Calculated properties

Compound & Space group & System & Method & Result \\
\hline
lanthanum scandium indium oxide La2ScInO & P4/mmm, no. 123 & - & OFR2 & density of states within about 0.2 eV of the Fermi level 0.894 states/eV per atom \\
CrCu2Pd intermetallic & P4/mmm, no. 123 & in the unit cell of CrPt2Pd & GGA-PBEsol & density of states within about 0.2 eV of the Fermi level 0.671 states/eV per atom; mean Fermi velocity 3.175 10⁵ m/s; spin polarisation near the Fermi level 70.99 %; largest spin moment on one atom 3.503 μB \\
MgLuNi2P2 & P-3m1 & on the lattice of MgLaNi2P2 & GGA-PBEsol & density of states within about 0.2 eV of the Fermi level 0.585 states/eV per atom; Drude plasma energy (mean over directions) 3.979 eV; Drude plasma energy (in the basal plane) 4.052 eV; Drude plasma energy (along c) 3.830 eV; resistivity times mean free path, ρλ (mean over directions) 13.11 10⁻¹⁶ Ω m²; resistivity times mean free path, ρλ (in the basal plane) 13.81 10⁻¹⁶ Ω m² \\
BaMgIn3 intermetallic & I-4m2, no. 119 & - & PBEsol+D3(BJ) & density of states within about 0.2 eV of the Fermi level 0.308 states/eV per atom \\
cobalt distannide (CoSn2) & I4/mcm, no. 140 & +1.2% uniaxial strain parallel to [100] & r²SCAN & density of states within about 0.2 eV of the Fermi level 0.443 states/eV per atom; energy relative to the unstrained cell 1.577 meV/atom; uniaxial stress, positive in tension 2.358 GPa \\
W3RhAl4 & Cmmm & - & SCAN & density of states within about 0.2 eV of the Fermi level 0.455 states/eV per atom \\
Ta2Hf2Ru intermetallic & I4/mmm, no. 139 & - & r²SCAN & density of states within about 0.2 eV of the Fermi level 1.084 states/eV per atom; shear modulus (Hill average) 57.85 GPa; Young's modulus (Hill average) 153.7 GPa; elastic constant C11 296.5 GPa; elastic constant C12 87.59 GPa; elastic constant C13 138.1 GPa \\
TaMo7 intermetallic & P4/mmm, no. 123 & - & SCAN & density of states within about 0.2 eV of the Fermi level 0.477 states/eV per atom \\